DFT results

V_O–H complex near the interface of Al2O3 with As-terminated In0.5Ga0.5As(001), 1.0 Å into the amorphous Al2O3 from interface 1, the upper As-terminated (001) face of In0.5Ga0.5As against Al2O3 by TASK (remark: one site in one model; the same calculation in HSE06 missed its lab check) -> transition level above valence band of In0.5Ga0.5As (+1/-1) 0.66 eV
vacant Ga site near the interface of pseudomorphic In0.5Ga0.5As on InP(001), 2.3 Å into the In0.5Ga0.5As from interface 1, at a site bonded to 4 As by r2SCAN (remark: one site in one model; one charge is only metastable; the defect moves or rebonds away from this site; not converged with the cell's size; the same calculation in HSE06 missed its lab check) -> transition level above valence band of In0.5Ga0.5As (+3/+1) -0.43 eV, transition level above valence band of In0.5Ga0.5As (+1/0) 0.43 eV, transition level above valence band of In0.5Ga0.5As (+1/-2) 0.27 eV, transition level above valence band of In0.5Ga0.5As (0/-1) 0.28 eV